Q: What does vdW-DF2 give for cubic Ir1 Mo1 V2 (Fm-3m)?
A: The volume per atom is 15.0 Å3/atom.

Q: What does DFT-PBEsol give for rhombohedral Ga4 In1 N3 Sb2 (R3m)?
A: The volume per atom is 17.4 Å3/atom.

Task: estimate the HSE12s result for Na3HgF6 (R3) (at 8 GPa).
Answer: volume per atom 12.5 Å3/atom

Q: What does DFT-PBEsol give for rhombohedral O3 Rb1 Ru1 (R-3m)?
A: The volume per atom is 15.0 Å3/atom.